| crystal | symmetry | system | method | remark | result |
|---|---|---|---|---|---|
| adsorbed CHCCCCH on Mo(110) | - | - | RPBE//rev-vdW-DF2 | the same calculation in rev-vdW-DF2 missed its lab check | ΔEf [CH4(g)/H2(g) reference] 6.18 eV |
| isolated Mo atom on defective free-standing ML 1T-PtS2 (one V_S, upper S sublayer) | - | - | rev-vdW-DF2 on r2SCAN+rVV10 geometries | not checked against measurements; assumes that the spin changes freely; leaving the opening costs more; a lower state that displaces an atom of the sheet isn't counted | penetration barrier through the sheet from the most stable site 1.80 eV |
| HCHO adsorbed on amorphous HfO2 with 6.7 OH per nm² | - | coverage 0.84 per nm², intact | r2SCAN+rVV10 | one small patch, and a learned potential made the glass; at best metastable, as a reacted form is lower in r2SCAN+rVV10; a bond of the surface opens | shortest bond length between an O atom of the adsorbate and an Hf atom of the surface 2.09 angstrom; shortest bond length between an C atom of the adsorbate and an O atom of the surface 1.47 angstrom; smallest H-acceptor separation among surface-donated O-H···O hydrogen bonds 1.84 angstrom; largest-magnitude change in C-O bond length on adsorption (signed) 0.159 angstrom; largest-magnitude change in C-H bond length on adsorption (signed) -0.010 angstrom |
| the gas-phase dissociative ionization e⁻ + Co(CO)(NO)(CNMe) → Co(NO)(CNMe)⁺ + CO + 2 e⁻ | - | CNMe: methyl isocyanide | r2SCAN-D4//ωB97X-D3(BJ) | not checked against measurements; a ground state's spin is unsure | thermochemical threshold at 0 K 8.39 eV |
| reaction Al(N(CH3)2)2(Me-amd)* → Al(N(CH3)2)(Me-amd)* + N(CH3)2* on Al-terminated RuAl(100) | - | Me-amd: N,N'-dimethylacetamidinate | RPBE//rev-vdW-DF2 | this method puts whole depositions too far uphill | reaction energy for separately adsorbed reactants and products 0.38 eV |
| gas-phase dissociative ionization e⁻ + AlMe3(thf) → AlMe2(thf) + CH3⁺ + 2 e⁻ | - | thf: tetrahydrofuran | PBE0-D3(BJ)//ωB97X-D3(BJ) | not checked against measurements | thermochemical threshold at 0 K 13.51 eV |
| SiFI3* ⟶ SiI3* + F* at the Si-terminated (011) facet of IrSi (lattice constants b < a < c) | - | - | r2SCAN+rVV10//rev-vdW-DF2 | not checked against measurements | reaction energy for separately adsorbed reactants and products -1.94 eV |
| β-Si3N4(0001) (NH2: 6.0 nm⁻², NH: 6.0 nm⁻²) | - | band of the Si-N stretch of NH2 bonded to Hf and Si (mixed with the motion of the slab's own bonds; 4 modes per cell) at the reacting site before the step N-HfCl3* + NH3 → N-HfCl2(NH2)* + HCl (earlier: HfCl4 binds at N-H and loses Cl as HCl), 1.5 nm² supercell | PBEsol | not checked against measurements | IIR per cell (E ⊥ surface) 120 km/mol |
| wurtzite GaN alloyed with Dy at 33.3% of the cation sites | - | unstressed, one Ga32Dy16N48 SQS, uniform polarity inversion across the flat-layer hexagonal state | r2SCAN+rVV10 | not checked against measurements | ferroelectric switching barrier 263.8 meV per formula unit; energy of the polarization-reversed state with respect to the starting state, for a fixed dopant arrangement 1.0 meV per formula unit; spontaneous polarisation along c, taken as half the switched charge 107.7 μC cm⁻² |
| non-crystalline In-Ga oxide of metal composition In:Ga = 3:1 | - | In atom (bonded to 5 O at 2.02 to 2.34 Å), sample 2, generated by quenching, no defect introduced | LAK on r2SCAN geometries | such values missed their lab check, which had only other elements; a learned potential made the glass | ¹¹⁵In C_Q 362 MHz |
| reaction Ru(cymene)* → Ru(cyclo[C(CH(CH3)2)CHCHC(CH2)CHCH])* + H* on Ru(0001) | - | cymene: p-cymene | rev-vdW-DF2 | - | d(C–H) at the transition state for the bond being cleaved 1.57 angstrom; magnitude of the imaginary vibrational wavenumber at the saddle point, slab kept rigid 959 cm^-1; q_Bader(ads) at the TS 0.08 e; zero-point energy contribution to the forward activation barrier -0.17 eV |
| Si0.5Ge0.5(100)-(2×1), with one F on each dimer atom | - | etch step F2(g) → F (on a further Ge) + F (on its neighbour Ge and a further Ge), with the surface's Ge-Ge parted (the first reaction of F2 near the Si-Ge back bond of (*Ge)(*Si)SiF2; once the site has reacted with 1 F2), Si centre initially coordinated by F at 1.59 and 1.59 Å, Si at 2.34 Å and Ge at 2.38 Å, 1.22 nm² supercell | RPBE//r2SCAN+rVV10 | r2SCAN+rVV10 missed its lab check on barriers; another bond may react more easily; one random arrangement of the alloy; the saddle may be that of another motion | energy barrier from the adsorbed state 0.09 eV; transition-state energy relative to the separated reactants 0.28 eV; activation barrier in the reverse direction 4.14 eV; highest overall barrier between any state and a later state on the energy profile 0.28 eV |
| tetragonal (P42/nmc) Hf0.5Zr0.5O2 with Co on 6.25% of the cation sites and compensating vacancies on 3.12% of the O sites | - | stress-free, one quasi-random Hf15Zr15Co2O62 cell | HSE06 | not checked against measurements; the tetragonal cell is distorted, and is tetragonal only on average | calculated Eg (counting any defect levels) 4.81 eV |
| BaBi3 | #221 | geometry optimized at the r²SCAN level | r2SCAN+SOC | without dispersion, so weakly bound layers or chains may lie too far apart; the lattice has imaginary phonons at 295 K in one or more functionals | ⟨vF⟩ 7.75 ×10⁵ m/s |
| adsorbed N2 on Ni–Si-terminated NiSi(010) (lattice constants ordered b < a < c) | - | - | rev-vdW-DF2 | - | ΔE_ZPE upon adsorption 0.05 eV; q_ads (Bader) -0.18 e; adsorption-induced work function shift Δφ for a surface area of 1.16 nm² per adsorbate -0.01 eV; highest unscaled harmonic adsorbate frequency ω_max 2192 cm^-1 |
| a shorted capacitor of polar (Pca21) Hf0.5Zr0.5O2 (001) between W(110) electrodes | - | 10 cation planes thick, ordered alloy, bcc W strained to fit the film, abrupt single-domain model, polarization counted from cubic fluorite, at the interface that the polarization points away from | r2SCAN+rVV10 | not checked against measurements | out-of-plane separation Δz between the film's outermost cations and the electrode's terminating plane 2.80 angstrom; out-of-plane buckling of the electrode's atomic layer adjacent to the film 0.23 angstrom; net Bader charge on the half of the electrode adjacent to the interface 3.27 e/nm²; mean Bader charge q_Bader of the film's outermost O -1.26 e; Δz_max of the film's O beyond its outermost cations 1.49 angstrom |
| 2H-WS2 | P63/mmc | In on W's site | r2SCAN+rVV10 with HSE06 band edges | this method missed its lab check | (0/-1) charge transition level above the VBM 0.45 eV; (0/-1) charge transition level below the CBM 1.13 eV; (-1/-2) charge transition level above the VBM 1.12 eV; (-1/-2) charge transition level below the CBM 0.46 eV |
| θ-CuAl2(001) slab with one Hf atom substituted at the Cu site 1.0 Å below its Al-terminated surface | - | - | rev-vdW-DF2 | this method missed its lab check on pure metals; a whole plane shifted sideways, so it may depend on the slab's size; reference state: a host atom moved far off its site; reference state: metastable, as a structure with a displaced host atom lies lower | energy change on moving the impurity to this site from an equivalent site 3.5 Å below the surface -0.88 eV |
| amorphous WO3 with 4.1 OH per nm² (a model of tungsten's native oxide) | - | reaction Ru(tmm)(CO)3 → Ru(tmm)(CO)2* + CO (Ru(tmm)(CO)3 = tricarbonyl(trimethylenemethane)ruthenium) at a full inhibitor layer of (dimethylamino)trimethylsilane (bound by SiMe3(NMe2) + H* → SiC3H9* + C2H7N; 2.7 per nm²), less one molecule per cell,, 1.46 nm² cell, gas at 10 Pa | transition-state theory on HSE06-D3(BJ)//r2SCAN+rVV10 | not checked against measurements; an unconfirmed saddle; one patch of a glass that a learned potential made; with estimated vibrations | Arrhenius activation energy at 250 °C, relative to the adsorbed state 1.75 eV; log10 of the first-order rate constant for reaction of the adsorbed species, in s⁻¹, at 250 °C -3.0; log10 of the backward rate constant (s⁻¹) at 250 °C 10.1; log10 of the reaction probability at 250 °C -13.7 |
| wurtzite AlN with Zn on 16.7% of the cation sites and Si on 16.7% of the cation sites | - | (0001) film at +2% biaxial strain, one quasi-random Al32Zn8Si8N48 cell | r2SCAN+rVV10 | this method missed its lab check | high-frequency relative permittivity ε∞ perpendicular to c 4.53; ε∞ (E ∥ c) 4.66 |
| dissociation of an isolated AlH2(SH) molecule into AlH(SH) and H⁻ upon capture of a free electron | - | - | ωB97M-V//ωB97X-D3(BJ) | not checked against measurements | thermochemical threshold at 0 K 2.85 eV |
| amorphous Ga2O3 | - | Ga atom (bonded to 4 O; 3.77 Å from the defect) at an O vacancy holding one H (charge +1; as H on metal; the missing O was bonded to 3 Ga; nearest metals Ga at 1.7 Å, Ga at 1.9 Å, Ga at 2.5 Å, Ga at 3.1 Å and Ga at 3.5 Å) | r2SCAN | such values missed their lab check; a learned potential made the glass | ⁷¹Ga C_Q -5.3 MHz; EFG asymmetry parameter η 0.70 |
| dissociation of adsorbed HCN into adsorbed CN and an adsorbed H atom on Al-terminated γ-TiAl(110) | - | - | harmonic transition-state theory on RPBE//rev-vdW-DF2 | - | log10 of the rate constant of the forward reaction in s⁻¹ at 200 °C 3.0; log10 of the rate constant of the forward reaction in s⁻¹ at 300 °C 4.8; log10 of the rate constant of the forward reaction in s⁻¹ at 400 °C 6.1; log10 of the reverse reaction rate per site in s⁻¹ at unit coverages and 300 °C 5.5; log10 of the reactive sticking coefficient at 300 °C 0.0 |
| cubic Y2O3 | Ia-3 | vacancy of O next to a vacancy of O, charge +1, spin 1/2, about C2 symmetry, nucleus: Y with 5 O at 2.21 to 2.29 Å, 4.15 Å from the atom with the most spin, mean of 2 alike | PBEsol on HSE06 geometries | - | net spin within the atom's Voronoi cell 0.076 electrons |
| (CH3)3CN adlayer on the Si-terminated TaSi2(10-12) surface | - | 2.04 nm² surface supercell | optB88-vdW//rev-vdW-DF2 | not checked against measurements | adlayer energy of formation normalized per adsorbate, 0.5 adsorbates per nm², reference gases CH4, NH3 and H2 1.43 eV; adlayer energy of formation normalized per adsorbate, 1.0 adsorbates per nm², reference gases CH4, NH3 and H2 1.45 eV; adlayer energy of formation normalized per adsorbate, 1.5 adsorbates per nm², reference gases CH4, NH3 and H2 1.48 eV; adlayer energy of formation normalized per adsorbate, 2.0 adsorbates per nm², reference gases CH4, NH3 and H2 1.48 eV; adlayer energy of formation normalized per adsorbate, 2.5 adsorbates per nm², reference gases CH4, NH3 and H2 1.57 eV; adlayer energy of formation normalized per adsorbate, 2.9 adsorbates per nm², reference gases CH4, NH3 and H2 1.67 eV |
| anatase-phase TiO2 in which 1 Al and 1 Ta replace Ti atoms in a cell of 8 formula units | - | space group P-42m, lowest-energy configuration sampled, fully relaxed at zero pressure, a ≤ b in the parent anatase frame, single domain, strain held fixed, 0 K | r2SCAN+rVV10 with PBEsol's Born charges and ε∞ | this method missed its lab check | mean static dielectric constant ε0 36.4; static dielectric tensor component εaa 43.1; zero-frequency dielectric constant for E ∥ b 43.1; total (ionic + electronic) dielectric constant in the c direction 22.9 |
| CoSi | P213 | Ge on Si's site | RPBE + defect scattering theory | not checked against measurements; only the initial slope, as a whole at.% may add far less | dilute-limit defect resistivity per at.% 3.09 μΩ cm per at.% |
| amorphous SiO2 with 4.1 OH per nm² | - | reaction O-[C3H9Si]* + MoCp2H2 → O-MoH(C5H5)2* + [C3H9Si]H (MoCp2H2 = bis(cyclopentadienyl)dihydridomolybdenum) at a full inhibitor layer of (dimethylamino)trimethylsilane (bound by SiMe3(NMe2) + H* → SiC3H9* + C2H7N; 2.8 per nm²), less one molecule per cell,, 1.45 nm² cell, gas at 10 Pa | transition-state theory on r2SCAN+rVV10 | not checked against measurements; from a constrained structure, not a true saddle; one patch of a glass that a learned potential made; the slab has a lower form; with estimated vibrations | log10(ν / s⁻¹) of the reaction out of the adsorbed state at 250 °C 12.7; log10 of the first-order rate constant for reaction of the adsorbed species, in s⁻¹, at 250 °C -17.9 |
| surface-bound SiCl on the (111) facet of platinum | - | 1.29 nm² surface supercell | RPBE//rev-vdW-DF2 | - | adlayer energy of formation normalized per adsorbate, 0.8 adsorbates per nm², reference gases SiH4, HCl and H2 -2.66 eV; adlayer energy of formation normalized per adsorbate, 3.1 adsorbates per nm², reference gases SiH4, HCl and H2 -2.51 eV; adlayer energy of formation normalized per adsorbate, 6.2 adsorbates per nm², reference gases SiH4, HCl and H2 -2.33 eV; adlayer energy of formation normalized per adsorbate, 7.0 adsorbates per nm², reference gases SiH4, HCl and H2 -2.23 eV |
| the gas-phase dissociative electron attachment e⁻ + Sb2 → Sb⁻ + Sb | - | parent molecule: diantimony | r2SCAN-D4//ωB97X-D3(BJ) | not checked against measurements | thermochemical threshold at 0 K 1.66 eV |
| gaseous ZrF4(NCMe) | - | name: (acetonitrile)tetrafluorozirconium | ωB97M-V//ωB97X-D3(BJ) | not checked against measurements | IP_ad (cation rearranges during geometry optimization) 11.03 eV; EA_adiab 0.64 eV; vertical detachment energy of the anion 2.39 eV |
| clean AlN(10-10) surface | - | surface N atom (bonded to 2 Al, and to Mo of the adsorbate; 0.1 Å above the adsorbate-free surface's top heavy atom) beside the adsorbed product of the step MoO2Cl2 → MoO2Cl* + Cl*, adsorption density 1.08 nm⁻² | PBEsol ΔSCF on r2SCAN+rVV10 geometries | its lab check passed, but had no case like this; the product may have lower forms | BE(N 1s) relative to E_vac of the surface prior to adsorption (single-line experimental calibration) 401.89 eV; XPS chemical shift of N 1s from the substrate component 0.54 eV |